{"formula": "PtRh2Ti3", "sg": "P4/mmm", "xc": "r2SCAN meta-GGA", "atomic volume [Å3/atom]": 14.9}